In the lab, Cs2Hg6S7 (P42nm) shows a band gap of 1.61 eV.
Task: estimate the DFT (r2SCAN) result for Cs₂Hg₆S₇ in P4₂nm, no. 102.
Answer: calculated VBM–CBM gap 0.93 eV

When AgInO2 (R-3m) is measured, the band gap is 1.92 eV (α, delafossite).
Q: What does DD-RSH-CAM with spin-orbit coupling give for delafossite AgInO₂ in R3̄m, no. 166 (structure from r2SCAN relaxation)?
A: The calculated VBM–CBM gap is 2.35 eV.

Experimentally, Ba2BiInSe5 (Cmc21) has a band gap of 1.4 eV.
Task: estimate the hybrid DFT (HSE06) result for Ba₂BiInSe₅ in Cmc2₁, no. 36.
Answer: calculated VBM–CBM gap 1.82 eV

Q: What does G0W0 from r2SCAN+U with spin-orbit coupling give for lanthanum orthoferrite (LaFeO₃) (cell and ions relaxed in r2SCAN+U)?
A: The calculated VBM–CBM gap is 3.78 eV.